{"compound": "NaMnSb", "space_group": "#63", "method": "r2SCAN+rVV10", "calculated least direct gap [eV]": 1.12}